With PET-OMat, anharmonic (SCPH), on a structure that the potential relaxed and DFT didn't, we obtain for Pt₂Ba₂BCl₂ (space group #139) (temperature: 300) a MLIP-based SCPH lowest static phonon frequency of the superlattice at room temperature of -30 cm^-1, a static frequency of the softest cell-doubling mode at room temperature (SCPH, machine-learned potential) of -30 cm^-1 and an anharmonicity measure σ^A at room temperature (SCPH, MLIP) of 0.35.